Simulation summary

Within DFT-PBEsol, the (320) surface of Ir [Fm-3m] (unreconstructed, vicinal to (110)) (remark: not checked against measurements) is found to have a surface energy σ of 3.5 J/m2. Within DFT-PBEsol, the band of the O-H stretch of hydrogen-bonded OH bonded to two Hf (the higher in wavenumber of 2 such; one mode per cell) at the reacting site after the step O-H* + MoO2Cl2 → O-MoO2Cl* + HCl on amorphous HfO2 with a surface OH density of 6.7 nm⁻² (in-plane cell area of 1.2 nm²) (remark: not checked against measurements; one small patch, and a learned potential made the glass; the product may have lower forms; rough, from few k-points) is found to have an in-plane IR intensity per cell (x + y) of 1200 km/mol. An F atom (bonded to Ge of the surface; 0.7 Å above the adsorbate-free surface's top heavy atom) of reacted ClF3 (split into ClF (on H) and 2 × F (on Ge)) on Ge(100)-(2×1), with one H on each dimer atom (coverage 0.78 per nm²) was studied in PBEsol ΔSCF on r2SCAN+rVV10 geometries (remark: other products may be lower), where its F 1s binding energy (referenced to the vacuum level of the adsorbate-free surface, calibrated to one measured line) equals 689.07 eV. Vacancy-trapped iodine in cubic Pd [Fm-3m, No. 225] (iodine with 12 Pd in its first coordination shell) was studied in PBEsol on rescaled r2SCAN geometries (remark: not checked against measurements; run without spin, though r2SCAN would give the crystal moments; the small cell strains the interstitial, raising its energy), where its binding energy of interstitial iodine to the vacancy excluding ZPE (positive for attraction) equals 5.74 eV and its trapping energy of interstitial iodine at the vacancy (positive if trapping is favourable, including r2SCAN zero-point energy) equals 5.76 eV. Within HSE06 on r2SCAN geometries, a Zn atom (bonded to 4 O; 2.72 Å from the defect) at interstitial H (charge -1; as H on metal; nearest metals Zn at 1.6 Å, Zn at 1.7 Å, Zn at 2.0 Å, Zn at 2.7 Å and Zn at 3.4 Å) in amorphous Ga-Zn oxide (Ga:Zn = 1:2) (remark: such values missed their lab check; a learned potential made the glass; usually not the lowest form at this charge) is found to have a QCC C_Q for Zn-67 of -34.7 MHz. Within r2SCAN+rVV10, Si-doped orthorhombic Pbcn Hf0.75Zr0.25O2 with 3.12% of cation sites doped (fully relaxed Hf23Zr8SiO64 supercell, one special quasi-random structure) is found to have an O effective coordination number of 2.9 and a mean bond length around O of 2.069 Å. The reaction La-O + HBr → La-Br + H-O of one molecule with one La-O bond in La2Si2O7 with an amorphous structure (one representative site: d(La–O) = 2.64 Å, attacked La neighbors 8 O, leaving O neighbors 1 Si + 3 La, ∠La–O–X = 94°, 98°, 113° from this bond) was studied in PBE0-D3(BJ) on r2SCAN+rVV10 geometries (remark: the same calculation in r2SCAN+rVV10 missed its lab check on reaction energies; a learned potential made the glass; other bonds change too; the search is unsure in glasses with a metal; the molecule falls apart with no barrier; the attacked bond doesn't fully break), where its energy of reaction from the separated gas molecule and glass, negative when energetically favored equals -0.06 eV. Within ωB97M-V/SMD//B3LYP-D4, the aqueous-phase reaction between SiH2(NH2)(SiH3) and H2O forming SiH2(OH)(NH2) and SiH4 (in pure water, 1 M undissociated molecules, continuum solvation only) (remark: checked against only a few measurements) is found to have a reaction free energy at 25 °C of -116.6 kJ/mol and a reaction electronic energy of -100.7 kJ/mol. Os replacing Ga in GaP (spin-1/2 defect with charge 0 in a roughly C_3v configuration) was studied in DD-PBE0 on HSE06 geometries, where its total gallium spin population equals 0.20 electrons, its total osmium spin population equals 0.43 electrons and its total phosphorus spin population equals 0.36 electrons. Within ωB97X-D3(BJ), the product complex of the gas-phase ligand exchange RhF6 + SiH3N(CH3)2 → Rh(N(CH3)2)F5 + SiH3F (quartet) is found to have a Rh-F bond length (bond that breaks during the reaction) of 3.72 Å, a Mayer bond order of the Rh–F bond broken in the reaction of 0.00, a Si-N bond length (bond that breaks during the reaction) of 4.09 Å, a Mayer bond order of the Si–N bond broken in the reaction of 0.00, a d(Rh–N) for the bond formed by the reaction of 2.02 Å and a MBO(Rh–N) for the bond formed during the reaction of 0.60. an O vacancy near the interface of GeO2 on Ge(001) (5.1 Å into the amorphous GeO2 from interface 2, total charge 0, reaction: Ge-Ge + a free H atom → Ge• + H-Ge, or a bridge of H) was studied in r2SCAN+rVV10 (remark: one path at one site in one model; may include a change elsewhere in the stack; not checked against measurements), where its product-state energy relative to the neutral site and a H atom in vacuum equals -2.35 eV. Within ωB97M-V/SMD//B3LYP-D4, TS1 for Ga–N bond cleavage in Ga(NH2)2(NH3)-NHGa(NH2)2(NH3) (GaN cluster model) by aqueous HF2⁻ (3 further explicit waters, etchant at 1 mol/L, a path on which the metal first binds the new group; at this point: Ga-F forms) is found to have a Ga-N Wiberg bond order (bond to the leaving group) of 0.49, an IAO partial charge of the central Ga of 1.19 e, an intrinsic atomic orbital (IAO) charge of the departing nitrogen of -0.92 e and a WBI(Ga–F, forming) of 0.16. Within rev-vdW-DF2, the reaction Al(EtCp)Cl* → AlCl* + (EtCp)* on Al-terminated NiAl(100) (remark: this method missed its lab check; an adsorbate's ring lies on the surface, and has nearly left its metal; the barrier may be far too high, as the path may not begin at the reactant's lowest pose; no saddle, as the path falls straight to the products) is found to have a barrier along the proposed path, relative to the adsorbed reactant of 0.57 eV. Within DFT-r2SCAN, an O atom (neighbours Ga at 1.84 Å (which has 4 O), Ga at 1.85 Å (4 O), Zn at 2.06 Å (5 O); H at 2.27 Å; 2.27 Å from the defect) at an O vacancy with one H 2.9 Å away (charge -1; as H on metal; the missing O was bonded to 3 In; the metals nearest to the vacant site are In at 1.9 Å, In at 1.9 Å, In at 2.0 Å, Zn at 2.9 Å and Ga at 3.5 Å) in melt-quenched amorphous InGaZnO4 (quench rate 3 K/ps) (remark: not checked against measurements; a learned potential made the glass; metals trap two of the electrons, and in HSE06 such forms are almost never as stable as charge +1; includes a lasting rearrangement of the glass; without the cell's charged background, about 0.2 eV higher per unit of positive charge; with the core hole its sign may differ) is found to have an initial-state contribution to the O 1s binding energy shift from the average over O atoms in the defect-free film of -0.08 eV and a ΔEB(O 1s, initial state) with respect to the same site in the defect-free cell of -0.70 eV. Within transition-state theory on r2SCAN+rVV10, a lone W adatom on 3% biaxially compressed Pt(111) (remark: not checked against measurements; the program warned about an electronic state; the prefactor is assumed, and may be tenfold off; only a scale, as the barrier is under 3 kT) is found to have a single-path hopping rate in the most favourable direction at 400 °C of 7.9e+11 s⁻¹. Hf(NEtMe)4 adsorbed on bare Al(111) (not dissociated, surface concentration 0.69E14 cm-2) was studied in vdW-DF2 (remark: the same calculation in r2SCAN+rVV10 missed its lab check), where its adsorption energy E_ads (negative = exothermic) equals -0.81 eV. Within RPBE//rev-vdW-DF2, SiHCl3 adsorbed on Si-terminated TaSi2(10-12) precovered with 3.9 N(CH3)2 per nm² (1.53 nm² cell) (remark: the same calculation in rev-vdW-DF2 missed its lab check on clean surfaces; an adsorbed state may be short-lived) is found to have a change in adsorption energy relative to the clean surface (positive = weaker binding) of -0.04 eV. Within PBE0-D3(BJ)//ωB97X-D3(BJ), the gas-phase reaction of Nb(N(CH3)2)5 with atomic hydrogen to form Nb(CH3NCH2)(N(CH3)2)4 and H2 (remark: the same calculation in ωB97M-V missed its lab check on transition metals' reaction enthalpies) is found to have a 298 K reaction enthalpy of -96.7 kJ/mol. Within ωB97X-D3(BJ), gaseous PtH(CH3)2(cod)F (cod: 1,5-cyclooctadiene) is found to have a magnitude of the dipole moment of 5.33 D. Hf replacing Al paired with La replacing Al in α-Al2O3 [R-3c, No. 167] (charge +2, spin 1/2, about C1 symmetry, nucleus: Hf with 6 O at 1.99 to 2.08 Å, part of the defect, 5.39 Å from the atom with the most spin) was studied in DFT-HSE06 (remark: the isotropic part lacks core polarization), where its isotropic component of the ¹⁷⁷Hf hyperfine tensor equals -0.28 MHz and its dipolar ¹⁷⁷Hf hyperfine coupling constant T (A∥ = a_iso + 2T) equals 0.02 MHz. Within DD-PBE0 on HSE06 geometries, C replacing N paired with Zr replacing Al in AlN (charge -1, spin 1/2, about Cs symmetry, nucleus: Al with 1 C at 1.91 Å and 3 N at 1.91 to 1.93 Å, 3.29 Å from the atom with the most spin) is found to have a ²⁷Al quadrupolar coupling constant of -9.34 MHz and a site spin magnetisation (Voronoi-cell integration) of 0.010 electrons. Within DFT-r2SCAN, Hf replacing La paired with Sr replacing La in hexagonal La2O3 (-2 charge state, on the oxygen site with 4 lanthanum neighbors between 2.37 and 2.45 Å) is found to have an O Bader charge averaged over 2 atoms located 3.1 Å from the center of the defect of -1.41 e, a net atomic charge from Bader analysis for one O atom 3.5 Å from the center of the defect of -1.42 e, a net atomic charge from Bader analysis for one La atom 3.7 Å from the center of the defect of 1.94 e, an O Bader charge averaged over 2 atoms located 3.9 Å from the center of the defect of -1.42 e, a net atomic charge from Bader analysis for one La atom 4.1 Å from the center of the defect of 2.07 e and a net atomic charge from Bader analysis for one La atom 4.7 Å from the center of the defect of 2.08 e. Within r2SCAN with semicore states, an O atom (bonded to 4 In at 2.13 to 2.32 Å) (the higher in coupling of 2 such) in amorphous InGaO_x (In/Ga = 2/1) (pristine, quenched model 3) (remark: such values missed their lab check; a learned potential made the glass) is found to have a C_Q (e²qQ/h) of ¹⁷O of 3.15 MHz. The nearest metal to an H on metal at an O vacancy holding one H (charge -1; with two electrons trapped on metals) in amorphous GaZnO_x (Ga/Zn = 2/1) was studied in DFT-r2SCAN (remark: such values missed their lab check; a learned potential made the glass; some sites may ionize in a larger cell; some sites include a lasting rearrangement of the glass), where its ⁷¹Ga nuclear quadrupole coupling constant C_Q (mean absolute value, 20 sites with Ga in that position) equals 20.3 MHz, its lower end of the range of unsigned ⁷¹Ga quadrupole couplings C_Q at 20 such gallium sites equals 7.6 MHz, its ⁷¹Ga nuclear quadrupole coupling constant C_Q (largest absolute value, 20 sites with Ga in that position) equals 39.8 MHz, its 1σ spread in the absolute ⁷¹Ga quadrupole coupling constant C_Q across 20 sites where the atom is Ga equals 8.3 MHz, its mean magnitude of the ⁷¹Ga quadrupole coupling constant C_Q over the 11 sites bonded to 3 O and 1 H equals 21.1 MHz and its mean magnitude of the ⁷¹Ga quadrupole coupling constant C_Q over the 9 sites bonded to 4 O and 1 H equals 19.5 MHz. Within DFT-r2SCAN, an O atom (bonded to 3 Ga; 2.77 Å from the defect) at an O vacancy holding one H (charge -1; as H on metal; the missing O was bonded to 3 Ga and 1 Zn; nearest metals Ga at 1.6 Å, Ga at 1.7 Å, Ga at 2.3 Å, Zn at 2.6 Å and Ga at 3.4 Å) in amorphous GaZnO_x (Ga/Zn = 5/1) (remark: such values missed their lab check; a learned potential made the glass; metals trap two of the electrons) is found to have a C_Q (e²qQ/h) of ¹⁷O of 6.10 MHz and a quadrupole asymmetry parameter η of 0.40. Within RPBE//rev-vdW-DF2, CH2CHCH2 adsorbed on Si-terminated NiSi2(111) precovered with 15.6 Ni per nm² (in-plane cell area 1.15 nm²) (remark: the same calculation in rev-vdW-DF2 missed its lab check on clean surfaces) is found to have an E_form using CH4 gas and H2 gas as references of 3.45 eV and a change in adsorption energy relative to the clean surface (positive = weaker binding) of 0.28 eV. a rearranged, initially bare monoclinic ZrO2(001) surface at an adsorbed HF coverage of 8.4 nm⁻² (surface area of 1.07 nm² per cell) was studied in r2SCAN+rVV10 (remark: a rebuilt layer, which a real surface needn't reach), where its mean QTAIM (Bader) atomic charge of added F bonded to 2 Zr equals -0.77 e and its mean F-Zr bond length for added fluorine bonded to 2 Zr equals 2.149 Å. a near-interface O vacancy with added NH, for a-Al2O3 on a-In3GaZn2O8 (0.4 Å from interface 1 on the amorphous In3GaZn2O8 side) was studied in DFT-HSE06 (remark: one site in one model; the passivant doesn't stay bonded at the defect; its depth differs with its charge), where its total spin magnetic moment (q = +5) equals 1 μB and its largest atomic Hirshfeld spin population, on N, charge state +5 equals 0.62 μB. Within HSE06 (partly with r2SCAN force constants) + T-matrix, V_O in α-Ga2O3 (electrically neutral) (remark: not checked against measurements; the change in the bonds probably reaches beyond the atoms calculated; a lower structure may have been missed; this charge state may not be the stable one) is found to have a lowest resonance frequency of phonon scattering from scattering phase shifts, sharp and broad resonances alike of 1.4 THz. single layer SnGeSe2 of SnS type (upper: Ge and Se, lower: Sn and Se) (nonpolar reference, fully relaxed) was studied in r2SCAN+rVV10 (remark: not checked against measurements), where its total energy minus that of the polar form equals 128.11 meV per 4-atom cell. Within HSE06 on r2SCAN geometries, an O atom (bonded to 1 In and 2 Ga; 2.34 Å from the defect) at an O vacancy holding one H (charge -1; as H on metal; the missing O was bonded to 2 In and 1 Ga; nearest metals In at 1.6 Å, Ga at 1.8 Å, In at 2.5 Å, Ga at 3.1 Å and Ga at 3.3 Å) in amorphous In-Ga oxide (In:Ga = 1:2) (remark: such values missed their lab check; a learned potential made the glass; metals trap two of the electrons, and in HSE06 such forms are almost never as stable as charge +1) is found to have a C_Q (e²qQ/h) of ¹⁷O of 6.13 MHz. Within DFT-r2SCAN, brittle cleavage along a (100) sheet of La solutes occupying Mo lattice sites in cubic Mo [Im-3m, No. 229] (lanthanum sheet concentration 2.52/nm², equivalent to 1 in every 4 primitive planar cells, neutral supercell, split at an interlayer distance of 1.58 Å) (remark: r2SCAN probably overstates the clean faces' magnetism) is found to have a decohesion energy for complete rigid separation of 6.083 J/m2.